First-principles data

Al [I4/mmm]
functional: PBEsol
remark: doubtful: it includes the strain energy of another functional's geometry
energy relative to fcc: 73.99 meV/atom